Al2Au2Sr (space group I4/mmm) / r2SCAN / quadrupole coupling size (Al) 0.958 MHz / highest NQR line (Al) 0.288 MHz